Calculated properties

Task: estimate the B3LYP-D4/C-PCM result for Si-Si back-bond oxidation of edge SiH(OH)-Si on an H-saturated Si10 cluster mimicking a (100) silicon face, by H₂O₂ and HF in water (3 extra explicit H2O, preassociated etchant at 1 mol/L, multistep oxidation) (remark: this method missed its lab check).
Answer: Gibbs energy rise at 25 °C (between the two points that set ωB97M-V's barrier) 71.1 kJ/mol